With LDA, we obtain for a lead-for-silver substitution (PbAg) (site 2 of 2) in Ag2 Al1 Sb1 Te4 (I-4) (1 in 10) (remark: doubtful: it includes the strain energy of another functional's geometry) a substitution energy of 0.76 eV.

With HLE17, we obtain for the (001) surface of AgGaOS (P21/c) (14.6 Å film) a calculated smallest direct gap of 2.081 eV.

Calculations on a magnesium-for-molybdenum substitution (MgMo) in A15 Mo3Sn (1 in 24) with rev-vdW-DF2 (remark: doubtful: it includes the strain energy of another functional's geometry) yield a substitution energy of 1.03 eV.

Calculations on an yttrium-for-strontium substitution (YSr) in Ca2 Cu2 Sr1 (P4/mbm) (1 in 6) with r²SCAN+SOC yield a density of states within about 0.4 eV of the Fermi level of 0.675 states/eV per atom.